DFT results

compound	symmetry	system	functional	remark	result
PbGe2	P-3m1	same cell size and shape as SnGe2	AM05	-	density of states within about 0.2 eV of the Fermi level 0.134 states/eV per atom
Mo3Ti	Immm	-	AM05	-	density of states within about 0.2 eV of the Fermi level 0.646 states/eV per atom; mean Fermi velocity 5.201 10⁵ m/s
Ru2Si	Fm-3m	at a pressure of 12 GPa	HSE06	-	density of states within about 0.2 eV of the Fermi level 0.765 states/eV per atom; mean Fermi velocity 6.387 10⁵ m/s
Bi2HfBa	R-3m	(0001) biaxial strain, ε = +2%	LDA (VWN)	-	density of states within about 0.2 eV of the Fermi level 0.258 states/eV per atom; mean Fermi velocity 5.068 10⁵ m/s
Pd3Mo	R-3m	strained +4.5% in shear between [1-100] and [11-20]	AM05	-	density of states within about 0.2 eV of the Fermi level 1.014 states/eV per atom; mean Fermi velocity 3.920 10⁵ m/s
Nb3B4	Immm	strained +3% in shear between [010] and [001]	r²SCAN+SOC	-	density of states within about 0.2 eV of the Fermi level 0.286 states/eV per atom; energy relative to the unstrained cell 7.042 meV/atom; shear stress 7.182 GPa
hcp Ti	-	(10-10) biaxial strain, ε = +1.2%	PBEsol	-	density of states within about 0.2 eV of the Fermi level 1.159 states/eV per atom; mean Fermi velocity 2.649 10⁵ m/s; energy relative to the unstrained cell 3.238 meV/atom; mean in-plane stress, positive in tension 2.342 GPa
Zn2Sb	P63/mmc	same cell size and shape as Au2Sb	mBEEF	-	density of states within about 0.2 eV of the Fermi level 0.394 states/eV per atom
ZnCuAu	P3m1	-	HSE06	-	density of states within about 0.2 eV of the Fermi level 0.243 states/eV per atom; mean Fermi velocity 12.78 10⁵ m/s
TaHf3C4	Pmmm	-	HSE06	-	density of states within about 0.2 eV of the Fermi level 0.140 states/eV per atom
YPtAuAg	I-4m2	+1% uniaxial strain along [001]	PBEsol	-	density of states within about 0.2 eV of the Fermi level 0.326 states/eV per atom; mean Fermi velocity 6.158 10⁵ m/s; energy relative to the unstrained cell 0.617 meV/atom; uniaxial stress, positive in tension 1.229 GPa
Ti2MoPd	Fm-3m	-	HSE06	-	density of states within about 0.2 eV of the Fermi level 0.273 states/eV per atom; mean Fermi velocity 5.046 10⁵ m/s
Ru6Hf2B	Fm-3m	-	r²SCAN+SOC	-	density of states within about 0.2 eV of the Fermi level 1.125 states/eV per atom
ZnCuNiZr	F-43m	-	PBEsol	-	density of states within about 0.2 eV of the Fermi level 0.787 states/eV per atom; mean Fermi velocity 3.447 10⁵ m/s; shear modulus (Hill average) 33.68 GPa; Young's modulus (Hill average) 94.02 GPa; elastic constant C11 186.4 GPa; elastic constant C12 132.6 GPa
Ir3RuSc4	I4/mmm	-	r²SCAN+rVV10	-	density of states within about 0.2 eV of the Fermi level 0.296 states/eV per atom
Zn3RhSc2	R-3m	-	r2SCAN	-	density of states within about 0.2 eV of the Fermi level 0.694 states/eV per atom; Drude plasma energy (mean over directions) 4.608 eV; Drude plasma energy (in the basal plane) 4.748 eV; Drude plasma energy (along c) 4.314 eV; resistivity times mean free path, ρλ (mean over directions) 10.42 10⁻¹⁶ Ω m²; resistivity times mean free path, ρλ (in the basal plane) 10.12 10⁻¹⁶ Ω m²
LiMgPdSn-type CoFeVSi	-	-	r2SCAN	-	density of states within about 0.2 eV of the Fermi level 0.301 states/eV per atom; mean Fermi velocity 2.184 10⁵ m/s; spin polarisation near the Fermi level 89.51 %; largest spin moment on one atom 1.265 μB
Pb2Ir4Cu3	P-3m1	-	rVV10	-	density of states within about 0.2 eV of the Fermi level 0.568 states/eV per atom
Al2Pd	Fm-3m	+3.6% biaxial strain parallel to (001), zero out-of-plane strain	PBEsol	-	density of states within about 0.2 eV of the Fermi level 0.403 states/eV per atom; mean Fermi velocity 10.30 10⁵ m/s; energy relative to the unstrained cell 32.76 meV/atom; mean in-plane stress, positive in tension 7.870 GPa
ZnIrMg	I4mm	-	LDA	-	density of states within about 0.2 eV of the Fermi level 0.248 states/eV per atom; mean Fermi velocity 7.626 10⁵ m/s; Drude plasma energy (mean over directions) 5.176 eV; Drude plasma energy (in the basal plane) 4.704 eV; Drude plasma energy (along c) 6.010 eV; resistivity times mean free path, ρλ (mean over directions) 14.33 10⁻¹⁶ Ω m²
Hf5Cr	Cmmm	-	HSE06	-	density of states within about 0.2 eV of the Fermi level 0.805 states/eV per atom
Al5RhW4	P4/m	-	r2SCAN	-	density of states within about 0.2 eV of the Fermi level 0.556 states/eV per atom
ZrC2	P6/mmm	-	N12-SX	-	density of states within about 0.2 eV of the Fermi level 0.237 states/eV per atom; mean Fermi velocity 10.02 10⁵ m/s
TaMoS3Te	P3m1	+1% biaxial strain in the (0001) plane	LDA	-	density of states within about 0.2 eV of the Fermi level 0.680 states/eV per atom; largest spin moment on one atom 0.000 μB
YWO4	Cmmm	-2% biaxial strain in the (001) plane	r2SCAN	-	density of states within about 0.2 eV of the Fermi level 0.399 states/eV per atom; energy relative to the unstrained cell 9.315 meV/atom; mean in-plane stress, positive in tension -6.082 GPa
HfVAl6	P4/mmm	-	HSE06	-	density of states within about 0.2 eV of the Fermi level 0.214 states/eV per atom; shear modulus (Hill average) 103.1 GPa; Young's modulus (Hill average) 240.8 GPa; elastic constant C11 227.7 GPa; elastic constant C12 92.31 GPa; elastic constant C13 48.12 GPa
A15 Cr3Si	-	-3% biaxial strain parallel to (111), zero out-of-plane strain	LDA	-	density of states within about 0.2 eV of the Fermi level 0.620 states/eV per atom
Al5Pt4Rh	P4/mmm	-	HSE06	-	density of states within about 0.2 eV of the Fermi level 0.303 states/eV per atom
D019 Ir3W	P63/mmc	-	r2SCAN	doubtful	density of states within about 0.2 eV of the Fermi level 0.498 states/eV per atom
TaTi3C2N2	P4/mmm	-	LDA	-	density of states within about 0.2 eV of the Fermi level 0.359 states/eV per atom
NiMn3Fe2	C2/m	-	PBEsol	not the ground state; doubtful	density of states within about 0.2 eV of the Fermi level 1.147 states/eV per atom; spin polarisation near the Fermi level 31.31 %; shear modulus (Hill average) 152.0 GPa; Young's modulus (Hill average) 374.9 GPa; largest spin moment on one atom 1.278 μB; Poisson's ratio (Hill average) 0.233
TiPd2	I4/mmm	-3% uniaxial strain along [001], other dimensions held	HSE06	-	density of states within about 0.2 eV of the Fermi level 0.463 states/eV per atom; mean Fermi velocity 3.983 10⁵ m/s; energy relative to the unstrained cell 10.82 meV/atom; uniaxial stress, positive in tension -7.929 GPa